Calculated properties

We ran DFT (r2SCAN) on alpha-copper indium selenide and found that its real permittivity ε′ at 633 nm is 8.0 and its ε″(633 nm) is 8.2.

We ran DFT (r2SCAN) on Cu₈GaAl₂ [C2/m, No. 12] and found that its orbital-resolved DOS at EF for Cu 3d (eV⁻¹ per Cu atom) is 0.091, its orbital-resolved DOS at EF for Ga 4s (eV⁻¹ per Ga atom) is 0.067, its orbital-resolved DOS at EF for Ga 4p (eV⁻¹ per Ga atom) is 0.50 and its orbital-resolved DOS at EF for Al 3p (eV⁻¹ per Al atom) is 0.36.